ωB97M(2)//PBE0-D3(BJ) run on gas-phase reaction Ga(OMe) → GaH + HCHO (remark: not checked against measurements) finished: reaction enthalpy at 298 K = 218.5 kJ/mol
DD-PBE0 run on interstitial molecular O₂ in amorphous indium gallium oxide (In:Ga = 2:1), at a site beside a void where it rests at charge 0 as a triplet O2 molecule, with O bonded to In at 2.60 Å, and O bonded to In at 2.54 Å (remark: a learned potential made the glass; not checked against measurements, and a related check on crystals missed; one site in one model; includes a lasting rearrangement of the glass) finished: transition level below conduction band (0/-2) = 1.20 eV, transition level below conduction band (0/-1) = 1.11 eV, transition level below conduction band (-1/-2) = 1.29 eV
ωB97M-V//r2SCAN+rVV10 run on GaMe3 adsorbed on hydroxylated α-Al2O3(0001), with 15.3 bridging OH per nm², coverage 0.73 per nm², intact (remark: not checked against measurements) finished: adsorption energy (negative if bound) = -1.20 eV
transition-state theory on HSE06-D3(BJ)//r2SCAN+rVV10 with a ωB97M-V cluster correction run on Si₀.₅Ge₀.₅(100)-(2×1) with one H per dimer atom, etch step (*Ge)2(*SiH)GeH + Cl2(g) → (*Ge)2GeHCl + *SiHCl (Cl2 breaking the Ge-Si dimer bond), 1.22 nm² cell (remark: r2SCAN+rVV10 missed its lab check on barriers; a lower path may exist; one random arrangement of the alloy) finished: log10 of the rate of crossing the barrier in s⁻¹ (from the gas at 1 Torr, per free site, 25 °C) = -8.3, log10 of the rate of crossing the barrier in s⁻¹ (from the gas at 1 Torr, per free site, 250 °C) = -3.5, log10 of the rate of crossing the barrier in s⁻¹ (from the gas at 1 Torr, per free site, 600 °C) = -0.7, log10 of the rate constant of crossing the barrier in s⁻¹ (from the adsorbed state, 25 °C) = -0.8, log10 of the rate constant of crossing the barrier in s⁻¹ (from the adsorbed state, 250 °C) = 4.9
r²SCAN run on a-InGaZnO₄ at a low density of 5.24 g/cm³, O atom (neighbours Zn at 1.92 Å (which has 4 O), Zn at 2.00 Å (4 O), In at 2.21 Å (5 O), In at 2.23 Å (6 O)), defect-free, quenched sample 5 (remark: not checked against measurements; a learned potential made the glass) finished: initial-state O 1s binding-energy shift (relative to its element's mean in the defect-free film) = -0.37 eV
B2GP-PLYP-D3(BJ)//ωB97X-D3(BJ) run on the gas-phase dissociative electron attachment e⁻ + SiHCl3 → SiHCl2⁻ + Cl (remark: not checked against measurements) finished: thermochemical threshold energy at 0 K = 2.40 eV
PBE0-D3(BJ)//ωB97X-D3(BJ) run on gaseous Al(CF3)3, name: tris(trifluoromethyl)aluminium finished: vertical ionization energy = 11.54 eV
transition-state theory on HSE06-D3(BJ)//r2SCAN+rVV10 run on clean Si(001)-2×1, reaction H2S(g) → SH* + H* (dissociative adsorption) at the two atoms of one dimer (bare Si and bare Si), 2.36 nm² cell (remark: r2SCAN+rVV10 missed its lab check on barriers) finished: log10 of the rate constant of crossing the barrier in s⁻¹ (from the adsorbed state, 400 °C) = 11.2, log10 of the rate constant of crossing the barrier in s⁻¹ (from the adsorbed state, 600 °C) = 11.5, log10 of the rate constant of crossing the barrier in s⁻¹ (from the adsorbed state, 800 °C) = 11.7, log10 of the rate constant of crossing the barrier in s⁻¹ (from the adsorbed state, 1000 °C) = 11.8